DFT results

r2SCAN run on MoMg3N3 (Cmcm), (001) facet, d_slab = 11.1 Å finished: density of states within about 0.2 eV of the Fermi energy = 0.198 states/eV per atom
DD-PBE0 run on Sc5In2AlN8 (P2/m) finished: computed largest spacing between adjacent energy levels near the Fermi level = 2.098 eV, computed E_gap (HOMO-LUMO) = 2.098 eV
TASK run on Bi2SrO6 (P-31m) finished: median energy of optical excitations = 8.118 eV
r2SCAN+SOC run on NiRuW2 (P4/mmm), Cu(Ru) center, 1 out of 8 finished: density of states within about 0.4 eV of the Fermi energy = 0.582 states/eV per atom
r2SCAN run on PdPb2Cl6 (P21/c) finished: computed largest spacing between adjacent energy levels near the Fermi level = 1.629 eV, computed E_gap (HOMO-LUMO) = 1.629 eV
r2SCAN+rVV10 run on PtTeCl2 (P-1) finished: E_f = -0.63 eV/atom
HSE06 run on GaIn5P4Sb2 (Cm) (remark: doubtful: it includes the strain energy of another functional's geometry) finished: enthalpy of mixing ΔH_mix from the Cm end members Ga3P2Sb and In3P2Sb = 6.783 meV per atom
r2SCAN+rVV10 run on Hf3ZrN2 (C2/m), neutral N vacancy (next to 5 Hf and 1 Zr), 36-atom cell finished: density of states within about 0.4 eV of the Fermi energy = 0.597 states/eV per atom
r2SCAN run on GaMnSi (I4/mmm) finished: average volume per atom = 13.2 Å³ per atom
r2SCAN+rVV10 run on Rh4Cu2Ag3 (Immm) (remark: doubtful: it includes the strain energy of another functional's geometry) finished: enthalpy of mixing ΔH_mix from the I4/mmm end members Rh4Cu5 and Rh4Ag5 = 40.83 meV per atom
revTPSS run on MgZnCd3STe4 (Cc) (remark: doubtful: it includes the strain energy of another functional's geometry) finished: E_f = -0.51 eV/atom
r2SCAN+SOC run on AgPt2Mg4 (R-3m), neutral V(Ag) center, 28-atom host supercell, chemical potentials taken from the elemental phases (remark: doubtful: it includes the strain energy of another functional's geometry) finished: formation energy E_f = 0.67 eV
r2SCAN+SOC run on SrCuS2 (Cmcm) finished: density of states within about 0.2 eV of the Fermi energy = 0.143 states/eV per atom
r2SCAN run on AlGa2B5N8 (R3m), C(N) center (site 6 of 8), with 12.5% carbon finished: a = 2.780 Å, c-axis length = 56.09 Å, mean shortest interatomic distance from the doping site = 1.583 Å, relative change in volume per atom = 0.590 %
LDA run on ZnLiKTe2 (C2/m), (100) facet, d_slab = 12.0 Å finished: ionization potential = 4.18 eV
HSE03 run on Ni3MgF8 (R-3m), freestanding sheet, number of layers: 2 finished: ionization potential = 9.52 eV
r2SCAN+D3(BJ)-ATM run on AlZr2HfN (Cmcm) finished: E_f = -1.11 eV/atom
MN12-SX run on Al3AgSc3Ge2 (P31m), neutral Sc(Al) center, supercell size: 27 atoms finished: density of states within about 0.4 eV of the Fermi energy = 0.399 states/eV per atom
PBEsol run on C15 TiCo2 (Fd-3m), Re substituting for Ti, 25% Re finished: density of states within about 0.4 eV of the Fermi energy = 1.482 states/eV per atom, spin polarisation in the vicinity of the Fermi level = -15.33 %, total magnetic moment per cell = 4.138 μ_B, highest spin moment of any atom = 0.575 μ_B
rVV10 run on Bi2Sb4Se3Te6 (P1) finished: computed E_gap (HOMO-LUMO) = 0.087 eV
PBEsol run on Fe4Ta4TiHf7 (C2/m) (remark: doubtful: it relaxed to a cell whose proportions differ from the given one's by over 8%) finished: magnetic moment = 0.14 μB per atom
GAM run on AlB2-type vanadium diboride (P6/mmm), Cl(B) center, 1 out of 16 (remark: doubtful: it relaxed to a cell whose proportions differ from the given one's by over 8%) finished: density of states within about 0.4 eV of the Fermi energy = 0.429 states/eV per atom
LDA run on GaAgV4C2 (P-6m2), N(C) center, 1 out of 8 finished: density of states within about 0.4 eV of the Fermi energy = 0.610 states/eV per atom
PBEsol+DMFT run on Pt6CrY (P4/mmm), Au(Pt) center (next to 8 Pt and 4 Y), 1 out of 24 finished: largest screened d-shell local moment in the paramagnetic phase = 3.815 μ_B, maximum short-time (τ = 0) d-shell moment = 3.996 μ_B